Simulation summary

At the DFT (PBEsol) level, trigonal Au4Ga3Pb3 (No. 156) shows a lowest optical phonon at the zone centre (negative if imaginary) of 20.56 cm⁻¹.

At the MACE-MPA-0 (machine-learned potential) level, tetragonal MnPt5Sb (No. 123) shows a lowest optical phonon at the zone centre (negative if imaginary) of 65.40 cm⁻¹.

At the DFT (PBEsol) level, tetragonal SrCo2SiGe (No. 107) shows a lowest optical phonon at the zone centre (negative if imaginary) of 152.8 cm⁻¹.

At the SevenNet-l3i5 (machine-learned potential) level, trigonal LaIrNbO6 (No. 163) shows a lowest optical phonon at the zone centre (negative if imaginary) of -32.17 cm⁻¹.

At the SevenNet-l3i5 (machine-learned potential) level, monoclinic Pb3Mg3S2Se4 (No. 8) shows a lowest optical phonon at the zone centre (negative if imaginary) of 16.86 cm⁻¹.

According to PET-OMat-S (machine-learned potential), ErCoAlGa (Cmc21) has a lowest optical phonon at the zone centre (negative if imaginary) of 85.32 cm⁻¹.

According to r2SCAN meta-GGA, monoclinic Cr6C5 (No. 12) has a lowest optical phonon at the zone centre (negative if imaginary) of 142.2 cm⁻¹.

At the DFT (PBEsol) level, rhombohedral Mg2Ir3Ga (No. 166) shows a lowest optical phonon at the zone centre (negative if imaginary) of -30.85 cm⁻¹.